Calculated properties

1T-HfS2 (P-3m1, no. 164), point defect Sn_{S}; DD-RSH-CAM (remark: not converged with the cell's size); (+2/+4) level relative to the valence band maximum 1.47 eV; (+2/+4) level's depth below the conduction band minimum 0.58 eV
cyclo[C(CHCH3)CHCHCHCHCH](ads) + O(ads) → cyclo[C(CHCH2)CHCHCHCHCH](ads) + OH(ads) on Ru(10-11); optB88-vdW//rev-vdW-DF2 (remark: not checked against measurements); ΔrE for separately adsorbed species 0.13 eV
CdSe (P63mc), inclusion of four cubically stacked layers on (0001), both faces together; r²SCAN (remark: not checked against measurements); fault energy per unit area 2.6 mJ/m²; unrelaxed fault energy 2.7 mJ/m²
amorphous InGaZnO4 of low density (4.75 g/cm³), O atom (bonded to 4 Zn; 2.58 Å from the defect) at an O vacancy holding two H (charge 0; as two H on metals; the missing O was bonded to 2 In and 1 Zn; nearest metals In at 2.1 Å, In at 2.5 Å, Zn at 2.5 Å, Zn at 2.6 Å and Zn at 3.7 Å); HSE06 on r2SCAN geometries (remark: such values missed their lab check; a learned potential made the glass); ¹⁷O C_Q 1.96 MHz
gaseous Zn(OEt)2⁺, doublet, cation of: diethoxozinc; ωB97X-D3(BJ); Hirshfeld charge q(Zn) 0.72 e; least positive Hirshfeld charge on one ethoxo ligand -0.13 e; most positive Hirshfeld charge on one ethoxo ligand 0.41 e; Zn Hirshfeld spin population 0.02; lowest Hirshfeld spin population on one ethoxo ligand 0.03; highest Hirshfeld spin population on one ethoxo ligand 0.95
Rh(CH2CHCH2)(CO)2 adsorbed on the Rh (211) facet; r2SCAN+rVV10//rev-vdW-DF2 (remark: the same calculation in rev-vdW-DF2 missed its lab check; the slab's lower magnetic state isn't used); adsorption energy, with more negative values meaning stronger binding -4.90 eV; energy of formation from Rh(s), CH4(g), H2O(g) and H2(g) 3.71 eV
amorphous Al2O3 with 7.2 OH per nm², MoO2Cl2 adsorbed on a full inhibitor layer of 1-octanethiol (bound by OctSH + OH* → C8H17S* + H2O; 4.5 per nm²), less one molecule per cell,, 1.11 nm² cell, gas at 10 Pa; transition-state theory on r2SCAN+rVV10 (remark: not checked against measurements; one patch of a glass that a learned potential made; the slab has a lower form; with estimated vibrations); log10(θ) at adsorption-desorption equilibrium for the intact molecule, 400 °C, reactions ignored -6.9
the gas-phase reaction Al(CH3)ClF → AlF + CH3Cl; ωB97M-V//PBE0-D3(BJ) (remark: this method missed its lab check on main-group barriers; the program warned about an electronic state; a bond opens before this saddle, over an unknown barrier); ΔH‡ at 298 K for one step 434.3 kJ mol⁻¹
bare Si(100), with buckled dimers (p(2×2)), C atom (in CH3; bonded to 3 H, and to Si of the surface) of reacted BMe3 (split into C2H6B (on Si) and CH3 (on Si)), coverage 0.85 per nm²; HSE06 ΔSCF on r2SCAN+rVV10 geometries (remark: not checked against measurements; other products may be lower); core-level C 1s binding-energy shift (relative to C bonded to 3 H and B in gaseous BMe3) -1.03 eV
interstitial H in amorphous Ga2O3; HSE (remark: a learned potential made the glass; probably too shallow; leaves out levels buried in the valence band); σ of the occupied KS level of H over sites, charge -1 0.25 eV
4H-SiC (P63mc), interstitial C next to interstitial C, 4H polytype, charge 0, on the C site with 4 Si at 1.88 to 1.90 Å, atom: C with 1 C at 1.45 Å and 3 Si at 1.82 to 1.86 Å, bonded to the defect's own C; HSE06 ΔSCF on r2SCAN geometries (remark: such values missed their lab check); C 1s binding energy shift with respect to the corresponding site in the pristine bulk -0.46 eV; C 1s BE shift referenced to the mean over C sites in the pristine host -0.49 eV
zinc blende Al0.75Sc0.25N with La on 2.08% of the cation sites, stress-free, one quasi-random Al35Sc12LaN48 cell; r2SCAN+rVV10 (remark: not checked against measurements); a-axis lattice constant 4.515 angstrom
ionizing electron–molecule collision e + Mo(N2) → N2 + Mo⁺ + 2e in the gas phase; CCSD(T)//ωB97X-D3(BJ) (remark: not checked against measurements); thermodynamic threshold energy at 0 K 7.09 eV
SiO2 (amorphous, dried, strained and exposed Si, free OH: 1.4/nm²), surface Si atom (bonded to 4 O, and to O of the adsorbate; 1.0 Å below the adsorbate-free surface's top heavy atom) beside intact adsorbed H2O2, 0.69 nm⁻² coverage; r2SCAN ΔSCF on r2SCAN+rVV10 geometries (remark: its lab check passed, but had no case like this; one small patch, and a learned potential made the glass; the surface is metastable, as it has a lower form); Si 2p3/2 core ionization energy (relative to the vacuum level of the surface with no adsorbate, calibrated using one experimental peak) 109.49 eV; ΔEB(Si 2p3/2) relative to the substrate line 0.67 eV; initial-state component of the Si 2p3/2 binding energy shift with respect to the substrate line 0.74 eV; final-state component of the Si 2p3/2 CLS (referenced to the substrate line) -0.07 eV
wurtzite ZnO (P63mc), vacancy of O next to a vacancy of Zn, charge +1, spin 1/2, about C1 symmetry, nucleus: Zn with 4 O at 1.93 to 2.00 Å, 2.0 Å from the atom with the most spin, the higher in isotropic coupling's size of 2 such; DD-PBE0 on HSE06 geometries (remark: the isotropic part lacks core polarization); ⁶⁷Zn isotropic hyperfine interaction A_iso -18.8 MHz; ⁶⁷Zn anisotropic hyperfine constant b (A∥ = a + 2b) 2.47 MHz
a-Ga-Zn-O (cation ratio Ga:Zn = 1:2), Zn atom (neighbours O at 1.91, 1.95, 2.20 and 2.27 Å; nearest metal Zn at 3.15 Å; 2.1 Å from the defect) at an O vacancy (charge +1; the missing O was bonded to 4 Zn; nearest metals Zn at 1.7 Å, Zn at 2.1 Å, Zn at 2.1 Å, Zn at 2.6 Å and Zn at 3.2 Å); HSE06 on r2SCAN geometries (remark: a learned potential made the glass; this form is never the stable one in HSE06); s-orbital spin population in the atom's PAW sphere 0.029 electrons; on-site p spin magnetisation within the PAW radius 0.023 electrons; d component of the site-projected spin magnetisation (PAW sphere) 0.004 electrons
α-GeTe, point defect K_{Ge}; DD-RSH-CAM; dNN(K–Te) at q = -1 3.19 angstrom; displacement of K from the lattice site in charge state -1 0.20 angstrom
clean (110) facet of W, H2O adsorbed on a full inhibitor layer of butanethiol (bound by BuSH → C4H9* + S* + ½ H2; 2.7 per nm²), 1.48 nm² surface unit cell; r2SCAN+rVV10 (remark: this method missed its lab check on layers' densities and losses; includes a rearrangement of the surface); adsorption energy of the intact molecule, negative when bound -0.50 eV
excess Co atom in non-crystalline TiO2, charge q = +2, average of all cells; r2SCAN+rVV10 on r2SCAN geometries (remark: not checked against measurements; a learned potential made the glass; a saddle is unconfirmed); Em (10 Å, from lowest-energy site) 2.08 eV
gas-phase reaction PMe2(NiPr2) → PMe2 + NiPr2; PBE0-D3(BJ); P-N bond distance to the departing ligand in the reactant complex 1.692 angstrom; total bond order to the leaving ligand (Wiberg-Mayer analysis) 0.94; inverse compliance constant of the breaking bond 413 N/m; QTAIM charge of the leaving ligand in the reactant -0.71 e; electronic bond dissociation energy without fragment relaxation 305 kJ mol⁻¹
clean AlN(10-10) surface, surface Al atom (bonded to 3 N, and to O of the adsorbate; 0.1 Å above the adsorbate-free surface's top heavy atom) beside reacted iPrOH (split into C3H7O (on Al) and H (on N)), 1.08 nm⁻² coverage; r2SCAN ΔSCF on r2SCAN+rVV10 geometries (remark: its lab check passed, but had no case like this; its calibration, in a metal, may not carry over; other products may be lower); Al 2p3/2 core ionization energy (relative to the vacuum level of the surface with no adsorbate, calibrated using one experimental peak) 77.89 eV
amorphous SiC:H with a hydrogen content of 42 at.% (simulation cell Si40C44H60), reaction Si-CH3 + H2O → Si-OH + CH4 of one molecule with one Si-CH3 bond, at one 1.88 Å bond picked for a low transition state, with the attacked Si bonded to 2 C and 2 Si, and the leaving C to 3 H and 1 Si at angles of 108°, 109° and 114° to the bond; rev-vdW-DF2 on r2SCAN+rVV10 geometries (remark: barely checked against measurements; the glass is a bond-switching model; probably about 0.2 eV too low, to judge by coupled cluster on molecules); energy of the transition state with respect to the separated reactants (free molecule and glass) 1.54 eV; energy barrier relative to the most stable pre-reaction complex at the bond 1.59 eV
exchange reaction PtCl2(CO)2(g) + BH3(g) → PtHCl(CO)2(g) + BH2Cl(g); transition-state theory with Eckart tunneling on PBE0-D3(BJ)//ωB97X-D3(BJ) (remark: not checked against measurements; overstated, as the saddle lies below the reactants); decadic logarithm of the reaction rate constant in cm³ per molecule per second at 100 °C in the high-pressure limit -10.1; decadic logarithm of the reaction rate constant in cm³ per molecule per second at 200 °C in the high-pressure limit -10.7; decadic logarithm of the reaction rate constant in cm³ per molecule per second at 300 °C in the high-pressure limit -11.1; decadic logarithm of the reaction rate constant in cm³ per molecule per second at 400 °C in the high-pressure limit -11.4
amorphous Si3N4 with surface densities of 4.3 NH2 and 4.3 NH per nm², reaction [C4H10O3Si]H* + MoO2Cl2 → [C4H10O3Si]MoO2Cl* + HCl at a full inhibitor layer of butyltrihydroxysilane (bound by Si(nBu)(OH)3 + NH2* → SiC4H11O3* + NH3; 3.4 per nm²), 1.16 nm² surface unit cell, gas-phase pressure of 10 Pa; transition-state theory on ωB97M-V//r2SCAN+rVV10 (remark: not checked against measurements; an unconfirmed saddle; its edge-sharing tetrahedra may be unusually reactive; one patch of a glass that a learned potential made; the slab has a lower form; with estimated vibrations); Arrhenius activation energy Ea with the adsorbed state as initial state, T = 400 °C 0.74 eV; log10 of the forward rate constant from the adsorbed state (s⁻¹) at 400 °C 7.7; log10 of the reaction probability at 400 °C -5.2
gas-phase reaction B(tBu)Cl2 → BCl2 + tBu; ωB97M-V//PBE0-D3(BJ) (remark: not checked against measurements); BDE at 298 K 410.1 kJ mol⁻¹; ΔG (298 K, 1 bar) 353 kJ mol⁻¹; ΔG (500 K, 1 bar) 313 kJ mol⁻¹; ΔG (700 K, 1 bar) 275 kJ mol⁻¹
Ga4Pt13Y6 (Im-3m, no. 229), r2SCAN-optimized geometry; LAK + Boltzmann transport with a constant mean free path (remark: the same calculation in r2SCAN missed its lab check; the mean Hall coefficient's sign depends on the scattering that is assumed); ordinary Hall effect (OHE) coefficient at 295 K (weak field, negative for electrons) 0.001 ×10⁻¹⁰ m³/C
a single Mo adatom on one layer of pseudomorphic Rh on Ir(111); GGA-PBEsol (remark: the same calculation in r2SCAN+rVV10 missed its lab check on metal adatoms; the added element's arrangement is assumed); adatom adsorption energy E_ads (gas-phase atom as zero, negative if bound) -5.509 eV
gaseous RuO⁺, doublet, cation of: ruthenium monoxide; ωB97X-D3(BJ) (remark: a ground state's spin is unsure); zero-point vibrational energy (ZPVE) 0.069 eV; harm. freq. 1111 cm-1
gas-phase ion-pair formation e⁻ + HfCl(OMe)3 → HfCl(OMe)2⁺ + OCH3⁻ + e⁻; B2GP-PLYP-D3(BJ)//ωB97X-D3(BJ) (remark: not checked against measurements); thermodynamic threshold energy at 0 K 10.20 eV
an isolated pair of neutral Be and Au atoms, lowest electronic state found, classical scattering by the repulsive part of the potential, by centre-of-mass energy; scalar-relativistic Hartree-Fock (remark: not checked against measurements); σm at 100 eV 2.53 Å²; σm at 300 eV 1.43 Å²; σm at 1000 eV 0.658 Å²; σm at 3000 eV 0.290 Å²
the gas-phase ion-pair formation e⁻ + MoOCl(OiPr) → MoO(OiPr)⁺ + Cl⁻ + e⁻; PBE0-D3(BJ)//ωB97X-D3(BJ) (remark: not checked against measurements); thermodynamic threshold energy at 0 K 8.32 eV
indium atom replacing molybdenum in a free-standing 2H-MoS2 monolayer; rev-vdW-DF2 (remark: such values missed their lab check); (−2/−1) level relative to the valence band maximum 1.93 eV; (−2/−1) level's depth below the conduction band minimum -0.20 eV; Fermi-level position of the -1/-2 charge-state transition, with the vacuum level as zero -4.23 eV